Computed values

Task: estimate the DD-RSH-CAM result for a zirconium dopant on an yttrium site in LaYZn2As2O2 in P4mm, no. 99.
Answer: ε(+1/0) − Ev 1.34 eV and Ec − ε(+1/0) 0.45 eV

Q: What does DD-RSH-CAM give for an oxygen monovacancy in Bi2O2(SeO4) in Ccce, no. 68 (16i site at (0.16, 0.18, 0.41)) (remark: further charges may be stable)?
A: The ε(+2/0) − Ev is 1.89 eV and the Ec − ε(+2/0) is 2.45 eV.

Q: What does hybrid DFT (HSE06) give for SiP2S6 in R3, no. 146?
A: The calculated single-layer band gap is 2.82 eV.

Task: estimate the r2SCAN with HSE06 band edges result for Sr vacancy in Sr2YTaO6 in P21/c (in the growth that favours it most).
Answer: defect formation energy of the +2 charge state for EF at the valence band edge 2.55 eV, defect formation energy of the +1 charge state for EF at the valence band edge 2.61 eV, defect formation energy of the -1 charge state for EF at the valence band edge 4.71 eV and defect formation energy of the -2 charge state for EF at the valence band edge 6.07 eV

Q: What does DFT (r2SCAN) give for the NbMo4(110) surface in C2/m, no. 12 (Mo-terminated, with Mo and Nb beneath)?
A: The work function Φ is 4.2 eV.

Task: estimate the DFT (r2SCAN) result for the Zr3C2O(001) surface in C2/m, no. 12 (terminated by half a plane of CO2, with 3 Zr beneath).
Answer: out-of-plane displacement of outer oxygen atoms (positive away from the slab centre) -0.32 angstrom and out-of-plane displacement of outer carbon atoms (positive away from the slab centre) -0.28 angstrom

Task: estimate the r2SCAN+rVV10 with HSE06 band edges result for a selenium monovacancy in SrLaAgSe2S in Cmcm, no. 63 (remark: further charges may be stable).
Answer: number of unpaired spins in charge state +2 0.00, number of unpaired spins in charge state +1 1 and number of unpaired spins in charge state 0 0.00

Q: What does DFT (r2SCAN) give for the ZrCoGa(10-10) surface in P-62m, no. 189 (terminated by half a plane of ZrCoGa, with Ga beneath)?
A: The mean in-plane tensile surface stress is 0.9 N/m.